First-principles data

Task: estimate the r2SCAN result for Y2Hf2N3 [C2/m].
Answer: bulk modulus 166 GPa

Q: What does r2SCAN give for the monoclinic LaNb3O9(11-1) surface [C2/m, no. 12]?
A: The surface energy is 0.99 J/m².